isolated neutral Ga–Kr atom pair, lowest state found, E(AB) − E(A) − E(B) | scalar-relativistic ωB97M-V (remark: not checked against measurements) | energy relative to the separated atoms at R = 2 Å: 3.397 eV | energy relative to the separated atoms at R = 2.2 Å: 1.763 eV | energy relative to the separated atoms at R = 2.4 Å: 0.903 eV | energy relative to the separated atoms at R = 2.6 Å: 0.442 eV | energy relative to the separated atoms at R = 2.8 Å: 0.197 eV | energy relative to the separated atoms at R = 3 Å: 0.069 eV
hydroxylated (-111) face of monoclinic-phase HfO2 bearing 2.3 terminal and 2.3 bridging OH groups per square nanometer, surface Hf atom (bonded to 6 O, and to O of the adsorbate; 1.8 Å below the adsorbate-free surface's top heavy atom) beside the adsorbed product of the step (O)2Hf(C5H5)(NMe2)* + H2O → (O)2Hf(C5H5)(OH)* + HNMe2 (earlier: HfCp(NMe2)3 binds at O-H and loses NMe2 as HNMe2, then the grafted group loses NMe2 as HNMe2 to another O-H), at a coverage of 0.76/nm² | r2SCAN ΔSCF on r2SCAN+rVV10 geometries (remark: its lab check passed, but had no case like this; the product may have lower forms; less sure for a transition metal in a compound) | Hf 4f7/2 binding energy shift relative to the substrate peak: 0.10 eV | initial-state component of the Hf 4f7/2 binding energy shift with respect to the substrate line: 0.03 eV | Hf 4f7/2 core-level shift from the substrate line (final-state part only): 0.07 eV